Computed values

Q: What does WC give for a neutral Ge vacancy ($\mathrm{V_{Ge}}$) (site 5 of 8) in SiGe [No. 4] (32-atom supercell)?
A: The calculated energy gap between occupied and unoccupied states is 0.000 eV.

Q: What does r2SCAN give for Ti substituting for Ta (site 2 of 2) in TaNbP2 [Cm] (16.7% Ti)?
A: The calculated energy gap between occupied and unoccupied states is 0.000 eV.

Q: What does rev-vdW-DF2 give for a neutral Te vacancy (site 1 of 5) in Mo4S3Te5 [Pm] (24-atom cell)?
A: The calculated energy gap between occupied and unoccupied states is 0.000 eV.

Task: estimate the r2SCAN+D3(BJ) result for Sb substituting for Se in trigonal Se [P3221] (11.1% Sb).
Answer: calculated energy gap between occupied and unoccupied states 0.000 eV

Q: What does PBE+rVV10L give for Bi incorporated on the Si sublattice ($\mathrm{Bi_{Si}}$) (site 2 of 2) in SiGe$_3$ [No. 156] (12.5% Bi doping, -0.75% biaxial strain in the (0001) plane)?
A: The calculated energy gap between occupied and unoccupied states is 0.000 eV.

Q: What does r2SCAN give for a neutral P vacancy ($\mathrm{V_{P}}$) (next to 4 Al) in InAlP$_2$ [No. 115] (32-atom supercell)?
A: The calculated energy gap between occupied and unoccupied states is 0.000 eV.

Task: estimate the PBE result for As substituting for Se (6-fold site) in Ge3Sc2Se3Te3 [P-1] (1 in 9).
Answer: calculated energy gap between occupied and unoccupied states 0.000 eV

Task: estimate the PBE result for IrCo$_3$Si$_4$ [No. 146].
Answer: calculated energy gap between occupied and unoccupied states 0.000 eV

Task: estimate the PBEsol result for neutral O in an interstitial position ($\mathrm{O_{i}}$) in Ge$_6$S$_3$Se$_2$Te [No. 156] (36-atom supercell).
Answer: calculated energy gap between occupied and unoccupied states 0.000 eV

Q: What does PBE+D4 give for neutral Cu in an interstitial position ($\mathrm{Cu_{i}}$) in InGaO$_3$ [No. 148] (40-atom supercell)?
A: The calculated energy gap between occupied and unoccupied states is 0.000 eV.

Q: What does PBEsol give for As incorporated on the Si sublattice ($\mathrm{As_{Si}}$) (site 6 of 8) in Ge$_3$Si$_4$ [No. 44] (substituted fraction x = 1/16)?
A: The calculated energy gap between occupied and unoccupied states is 0.000 eV.

Task: estimate the PBEsol result for Zn substituting for As in NiAs2O4 [P42/mbc] (1 in 8).
Answer: calculated energy gap between occupied and unoccupied states 0.000 eV

Q: What does r2SCAN give for Hg$_4$SSe$_2$Te [No. 38]?
A: The calculated energy gap between occupied and unoccupied states is 0.041 eV.

Task: estimate the r2SCAN0 result for Hf incorporated on the Nb sublattice ($\mathrm{Hf_{Nb}}$) in Li$_2$NbBiO$_6$ [No. 148] (substituted fraction x = 1/4).
Answer: calculated energy gap between occupied and unoccupied states 0.000 eV, M$_{tot}$ per cell 1 μB and maximum local spin moment 0.082 μB

Q: What does PBE+D3(BJ) give for In$_4$TeSe$_2$S [No. 156]?
A: The calculated energy gap between occupied and unoccupied states is 0.171 eV.

Q: What does HSE06@PBE give for Si incorporated on the B sublattice ($\mathrm{Si_{B}}$) in NaMgBO$_3$ [No. 15] (substituted fraction x = 1/6)?
A: The calculated energy gap between occupied and unoccupied states is 2.285 eV, the M$_{tot}$ per cell is 1 μB and the maximum local spin moment is 0.238 μB.

Q: What does HSE06@PBE give for neutral antisite Zr on the Hf sublattice ($\mathrm{Zr_{Hf}}$) in Hf$_2$Zr$_2$SnS$_{10}$ [No. 164] (45-atom supercell)?
A: The calculated energy gap between occupied and unoccupied states is 1.692 eV.

Task: estimate the RPBE result for a neutral P vacancy ($\mathrm{V_{P}}$) (site 2 of 4) in In$_5$GaP$_4$As$_2$ [No. 1] (24-atom supercell).
Answer: calculated energy gap between occupied and unoccupied states 0.000 eV

Task: estimate the HSE06+D4 result for Ga substituting for Zn in Cd3ZnSe2Te2 [P3m1] (1 in 4).
Answer: calculated energy gap between occupied and unoccupied states 0.000 eV

Task: estimate the revPBE+D3(BJ) result for neutral antisite In on the P sublattice ($\mathrm{In_{P}}$) (site 3 of 3) in In$_5$AlP$_6$ [No. 115] (24-atom supercell).
Answer: calculated energy gap between occupied and unoccupied states 0.000 eV

Q: What does PBE0@PBE give for a neutral Si vacancy ($\mathrm{V_{Si}}$) (site 1 of 2) in HfGe$_2$Si$_3$N$_8$ [No. 5] (28-atom supercell)?
A: The calculated energy gap between occupied and unoccupied states is 2.563 eV.

Q: What does PBE give for As substituting for S in tetragonal SiS2 [I-42d] (25% As) (remark: doubtful)?
A: The calculated energy gap between occupied and unoccupied states is 0.328 eV.

Task: estimate the LDA result for Si substituting for As (site 2 of 3) in In3Ga2AlAs6 [P-4m2] (1 in 12).
Answer: calculated energy gap between occupied and unoccupied states 0.000 eV

Task: estimate the r2SCAN result for a neutral Sn vacancy ($\mathrm{V_{Sn}}$) (site 3 of 4) in Sn$_4$Ge$_7$Si [No. 156] (36-atom supercell).
Answer: calculated energy gap between occupied and unoccupied states 0.000 eV